Simulation summary

Task: estimate the BEEF-vdW result for the (010) surface of Y6CSe3S2 (C2/m) (5.8 Å film).
Answer: work function 3.1 eV

Q: What does WC give for the (001) surface of Ta6Mo (I4/mmm) (11.5 Å film)?
A: The work function is 3.2 eV.

Q: What does WC give for a 2D sheet of LaBr2?
A: The work function is 4.0 eV.

Task: estimate the r2SCAN result for the (001) surface of V3WCr (C2/m) (17.5 Å film).
Answer: work function 3.8 eV

Task: estimate the LDA result for the (100) surface of NiCu2Al (I-4m2) (7.2 Å film).
Answer: work function 4.6 eV

Task: estimate the PBEsol result for the (11-20) surface of La2PtAl (R3m) (6.8 Å film).
Answer: work function 3.4 eV

Task: estimate the LDA result for the (001) surface of LaIr4Ge6 (I-42m) (8.9 Å film).
Answer: work function 4.8 eV

Task: estimate the BLYP result for a thin (110)-oriented layer of SnCu2LaSb (about 9 Å thick ({100} on the underlying tetragonal axes), with Au for the outermost Cu).
Answer: work function 3.4 eV

Task: estimate the vdW-DF3-opt1 result for a (110) film of Ru2Rh2NiAl5 (about 8 Å thick).
Answer: work function 4.9 eV

Task: estimate the HSE06 result for the Ga5CoIr6(001) surface (Immm) (19.1 Å film) (remark: doubtful).
Answer: work function 5.0 eV

Task: estimate the PBEsol result for a (10-10) film of Nb6CN2 (about 9 Å thick (on the ordered crystal's own axes), with Ta for the outermost Nb).
Answer: work function 3.8 eV

Q: What does vdW-DF give for the Ni3La2(110) surface (Cmce) (6.6 Å film)?
A: The work function is 2.5 eV.